Computed values

Within HSE06 with independent particles, at long wavelengths, La3AlO6 (Cmc21) is found to have a HSE06 independent-particle birefringence in the long-wavelength limit of 0.012 and an independent-particle refractive index n(λ → ∞) from the HSE06 band structure of 1.88.
Within HSE06 with independent particles, at long wavelengths, Rb2AgScF6 (Fm-3m) is found to have a HSE06 independent-particle birefringence in the long-wavelength limit of 0.000 and an independent-particle refractive index n(λ → ∞) from the HSE06 band structure of 1.49.